{"compound": "otherwise clean Ge(111)-2×2 with adatoms", "system": "reaction H* + H* → H2(g) (recombinative desorption) at an adatom and the nearest rest atom (Ge-H and Ge-H), 1.66 nm² cell", "method": "r²SCAN+rVV10", "remark": "other bonds change too", "ZPVE correction to the activation barrier [eV]": -0.06, "zero-point vibrational energy (ZPVE) correction to the reaction energy for forming the separated products [eV]": -0.12}
{"compound": "SiH2Me2 adsorbed on hydroxylated α-Al2O3(0001), with 15.3 bridging OH per nm²", "system": "associative (non-dissociative) adsorption at 0.73 nm⁻²", "method": "r²SCAN+rVV10", "minimum non-bonding H···H separation, adsorbate to surface [Å]": 1.91}
{"compound": "amorphous SiO2 with 4.1×10¹⁴ OH/cm²", "system": "reaction [C2H3O2]* + Zr(NMe2)4 → NMe2* + [C2H3O2]Zr(NMe2)3 (Zr(NMe2)4 = tetrakis(dimethylamido)zirconium) at a full inhibitor layer of acetic acid (bound by AcOH + OH* → C2H3O2* + H2O; 3.4 per nm²), A = 1.45 nm² per cell", "method": "HSE06-D3(BJ)//r²SCAN+rVV10", "remark": "not checked against measurements; one patch of a glass that a learned potential made; the slab has a lower form", "reaction energy before product desorption, relative to the separated reactants [eV]": -1.46, "ΔEr for non-interacting reactants going to non-interacting products [eV]": -0.54}
{"compound": "interstitial O atom near the interface of a Si4O5N2 layer on Si(001)", "system": "0.9 Å into the Si from interface 2, bonded to 2 Si at charge 0", "method": "HISS", "remark": "one site in one model; shallow levels aren't counted", "stable charge state throughout the Si band gap [e]": 0.00}
{"compound": "pristine CoSi2(111) with its top three atomic layers stacked Si/Co/Si", "system": "etch step Cl2(g) → 2 Cl (each on 1 Co and 1 Si) (Cl2 breaking its Cl-Cl bond), surface area of 1.10 nm² per cell", "method": "RPBE//r²SCAN+rVV10", "remark": "not checked against measurements", "adsorption energy before reaction (negative if bound) [eV]": 0.13, "ΔE from the separated reactants to the product [eV]": -2.95}
{"compound": "neutral Cl atom interacting with a neutral Re atom in vacuum", "system": "pair energy minus the sum of the isolated-atom energies, lowest state found", "method": "scalar-relativistic ωB97M-V", "remark": "not checked against measurements", "V(r = 0.7 Å) [eV]": 566.7, "V(r = 0.8 Å) [eV]": 344.6, "V(r = 0.9 Å) [eV]": 211.7}
{"compound": "periclase (magnesium oxide)", "system": "arsenic interstitial defect (As_{i}), 1×10²⁰ cm⁻³ of defects in the +3 charge state, neglecting phonon-carrier scattering", "method": "r²SCAN + T-matrix and Boltzmann transport", "remark": "this method missed its lab check on dopants that give free carriers; the defect's scattering is probably a little low", "κph at 300 K for a 20 nm phonon-boundary scattering length [W/(m K)]": 12.6, "κph at 300 K for a 100 nm phonon-boundary scattering length [W/(m K)]": 17.4, "κph at 300 K for a 1000 nm phonon-boundary scattering length [W/(m K)]": 22.4}
{"compound": "bixbyite indium oxide", "space_group": "Ia-3, #206", "system": "fluorine interstitial defect (F_{i}), charge 0, spin 1/2, about C1 symmetry, nucleus: O with 4 In at 2.14 to 2.23 Å, 2.67 Å from the atom with the most spin", "method": "hybrid DFT (HSE06)", "Np↑ − Np↓ in the atom's PAW sphere [electrons]": 0.055}
{"compound": "Y/Ta co-substituted Pca2₁ HfO2 (Y on 6.25% of cation sites, Ta on 6.25% of cation sites)", "system": "zero stress, one Hf28Y2Ta2O64 SQS supercell, coherent switching, oxygen moving across the cation planes, Pbcm pathway", "method": "DFT-PBEsol", "remark": "not checked against measurements", "energy barrier to polarisation reversal, ΔEb [meV per formula unit]": 162.2, "energy of the switched state referenced to the as-built state, dopants staying on the same sites [meV per formula unit]": 0.2, "spontaneous polarization Ps (half the switched charge along c) [μC cm⁻²]": 67.8}
{"compound": "amorphous In-Zn oxide (In:Zn = 5:1)", "system": "O atom (bonded to 3 In; 2.87 Å from the defect) at an O vacancy holding two H (charge +2; as one H on metal and a hydroxyl; the missing O was bonded to 4 In and 1 Zn; nearest metals Zn at 2.0 Å, In at 2.3 Å, In at 2.6 Å, In at 2.7 Å and In at 2.8 Å)", "method": "HSE06 on r²SCAN geometries", "remark": "such values missed their lab check; a learned potential made the glass", "¹⁷O NMR quadrupolar coupling parameter C_Q [MHz]": 5.50}
{"compound": "germanium (space group Fd-3m) substitutionally doped with nitrogen to 3.4×10²⁰ atoms/cm³ (0.781 atomic percent)", "system": "neutral dopants in a periodic supercell, undoped r2SCAN lattice parameters, without SOC, CBM taken at L", "method": "DFT (r2SCAN)", "remark": "not checked against measurements", "conduction band velocity renormalization v/v_undoped at the nominal Fermi level for one electron per dopant (corrected for Brillouin-zone folding)": 0.76, "spectral weight of the unfolded conduction band at the level corresponding to one electron per dopant [%]": 80, "N-derived fraction of the conduction band (CB) at the nominal Fermi level for one electron per impurity [%]": 3.0, "pre-doping CB weight on the replaced atom at EF for 1 e⁻ per dopant [%]": 0.8}
{"compound": "aqueous-phase reaction between HBr and GaCl2(AsH2)(H2O) forming AsH3 and GaBrCl2(H2O)", "system": "un-ionized molecules at 1 M in pure water, without explicit solvation", "method": "DLPNO-CCSD(T)/CBS//B3LYP-D4 plus ωB97M-V/SMD solvation", "remark": "checked against only a few measurements", "free-energy change ΔG from reactants to products at 25 °C [kJ mol⁻¹]": -58.2}